DFT results

| Compound | System | Method | Remark | C_Q(¹¹⁵In) [MHz] |
|---|---|---|---|---|
| amorphous InGaZnO4 (cooled at 3 K/ps) | In atom (bonded to 5 O; to 4 O without the defect; 2.39 Å from the defect) at interstitial H (charge -1; as a hydroxyl; nearest metals Ga at 2.4 Å, In at 2.4 Å, Zn at 2.4 Å, In at 2.7 Å and Ga at 3.4 Å) | HSE06 on r2SCAN geometries | such values missed their lab check, which had only other elements; a learned potential made the glass; metals trap two of the electrons, and in HSE06 such forms are almost never as stable as charge +1; includes a lasting rearrangement of the glass | -168 |